Computed values

crystal; case; functional; remark; log10 of the uptake selectivity for Mo(110) over TiO2 (ratio of rates) at 250 °C; log10 of the uptake selectivity for Mo(110) over TiO2 (ratio of rates) at 400 °C; log10 of the uptake selectivity for Mo(110) over TiO2 (ratio of rates) at 550 °C
bare Mo(110) as against amorphous TiO2 with 4.1 × 10¹⁴ OH/cm²; "initial uptake of MoO2Cl2 after the inhibitor 3-hexyne (100 Pa; a layer with a one-molecule gap in each cell wherever it stays), precursor pressure of 10 Pa"; transition-state theory on optB88-vdW//r2SCAN+rVV10 (no better than guessing on published processes); "r2SCAN+rVV10 missed its lab check on sticking probabilities; first steps on ideal surfaces, not a film's selectivity; one patch of a glass that a learned potential made; this approach missed its lab check on selectivity; uptake on Mo(110) may be too high; uptake on TiO2 is rough"; 0.0; 0.0; 0.3